DFT results

Formula	Space group	Case	Method	Remark	Result
monoclinic hafnium(IV) oxide	#14	N replacing O (NO), ground-state configuration in each charge state	DFT-HSE06	the supercell may bias an open shell's anisotropy; not checked against measurements	dΔE_f/dε for (001) in-plane biaxial strain (positive in tension), q = +4, εF = 0 at the VBM -9 meV/%; strain sensitivity of the charged-state formation energy at the VBM, q = +4, uniaxial tensile stress along [100], signed per unit tensile strain 14 meV/%
α-aluminum(III) oxide	-	P replacing O (PO), ground-state configuration in each charge state	DFT-HSE06	the supercell may bias an open shell's anisotropy; not checked against measurements	strain derivative of the formation energy in charge state 0 under tensile biaxial strain in the (001) plane -445 meV/%; minimum ∂E_form/∂ε over orientations, uniaxial tension along [100] with lateral relaxation, charge state 0 -174 meV/%; dE_f/dε for uniaxial stress ∥ [100] (ε > 0 in tension, q = 0, max. over orientations) -147 meV/%
beta-Ga2O3	C2/m	Pd on Ga's site, in its lowest form at each charge	DFT-r2SCAN	the supercell may bias an open shell's anisotropy; not checked against measurements	dΔE_f/dε for (001) in-plane biaxial strain (positive in tension), q = -1, εF = 0 at the VBM -159 meV/%; strain sensitivity of the charged-state formation energy at the VBM, q = -1, uniaxial tensile stress along [100], signed per unit tensile strain -34 meV/%
InGaZnO4	P2/m	vacancy of In next to interstitial H, with its cations ordered, in its lowest form at each charge	DD-r²SCAN	the supercell may bias an open shell's anisotropy; not checked against measurements	dΔE_f/dε for (001) in-plane biaxial strain (positive in tension), q = -1, εF = 0 at the VBM 11 meV/%; strain sensitivity of the charged-state formation energy at the VBM, q = -1, uniaxial tensile stress along [100], signed per unit tensile strain 33 meV/%
hafnium zirconate (HfZrO4)	#7	Si replacing Hf (SiHf), ordered alloy, ground-state structure in each charge state	DFT-HSE06	the supercell may bias an open shell's anisotropy; not checked against measurements	dΔE_f/dε for (001) in-plane biaxial strain (positive in tension), q = +1, εF = 0 at the VBM -102 meV/%; strain sensitivity of the charged-state formation energy at the VBM, q = +1, uniaxial tensile stress along [100], signed per unit tensile strain -60 meV/%
α-quartz silicon(IV) oxide	#154	interstitial C atom (C(i)), ground-state configuration in each charge state	DD-r²SCAN	the supercell may bias an open shell's anisotropy; not checked against measurements	dΔE_f/dε for (001) in-plane biaxial strain (positive in tension), q = -1, εF = 0 at the VBM -53 meV/%; strain sensitivity of the defect formation energy under [100] uniaxial tensile stress, signed minimum over orientations (q = -1, Fermi level at VBM) -58 meV/%; maximum strain derivative of the defect formation energy over orientations, uniaxial tension along [100], charge state -1, Fermi level at the VBM 14 meV/%
monoclinic ZrO2	P21/c	F on O's site, in its lowest form at each charge	DD-r²SCAN	the supercell may bias an open shell's anisotropy; not checked against measurements	strain derivative of the formation energy in charge state 0 under tensile biaxial strain in the (001) plane -21 meV/%; strain derivative of the defect formation energy under uniaxial tension along [100], charge state 0 -31 meV/%
hexagonal lanthanum sesquioxide	-	Cr replacing La (CrLa), ground-state configuration in each charge state	DFT-r2SCAN	the supercell may bias an open shell's anisotropy; not checked against measurements	strain derivative of the formation energy in charge state 0 under tensile biaxial strain in the (001) plane 162 meV/%; minimum ∂E_form/∂ε over orientations, uniaxial tension along [100] with lateral relaxation, charge state 0 17 meV/%; dE_f/dε for uniaxial stress ∥ [100] (ε > 0 in tension, q = 0, max. over orientations) 59 meV/%
beta-trisilicon tetranitride	-	Mn replacing Si (MnSi), ground-state configuration in each charge state	DD-r²SCAN	the supercell may bias an open shell's anisotropy; not checked against measurements	dΔE_f/dε for (001) in-plane biaxial strain (positive in tension), q = -1, εF = 0 at the VBM -162 meV/%; strain sensitivity of the defect formation energy under [100] uniaxial tensile stress, signed minimum over orientations (q = -1, Fermi level at VBM) -84 meV/%; maximum strain derivative of the defect formation energy over orientations, uniaxial tension along [100], charge state -1, Fermi level at the VBM 5 meV/%
MgO	Fm-3m	Nb on Mg's site, in its lowest form at each charge	DFT-HSE06	the supercell may bias an open shell's anisotropy; not checked against measurements	lower bound over defect orientations of the formation energy change per unit tensile biaxial strain in the (001) plane, charge +2, Fermi level at VBM -134 meV/%; largest (most positive) strain derivative of the formation energy among defect orientations, (001) biaxial tension, charge state +2, Fermi level at the valence band maximum -103 meV/%; strain sensitivity of the defect formation energy under [110] uniaxial tensile stress, signed minimum over orientations (q = +2, Fermi level at VBM) -64 meV/%; maximum strain derivative of the defect formation energy over orientations, uniaxial tension along [110], charge state +2, Fermi level at the VBM -49 meV/%
bixbyite diindium trioxide	-	Mo replacing In (MoIn), ground-state configuration in each charge state	DFT-HSE06	the supercell may bias an open shell's anisotropy; not checked against measurements	lower bound over defect orientations of the formation energy change per unit tensile biaxial strain in the (001) plane, charge +1, Fermi level at VBM 45 meV/%; largest (most positive) strain derivative of the formation energy among defect orientations, (001) biaxial tension, charge state +1, Fermi level at the valence band maximum 48 meV/%; strain sensitivity of the defect formation energy under [110] uniaxial tensile stress, signed minimum over orientations (q = +1, Fermi level at VBM) 5 meV/%; maximum strain derivative of the defect formation energy over orientations, uniaxial tension along [110], charge state +1, Fermi level at the VBM 24 meV/%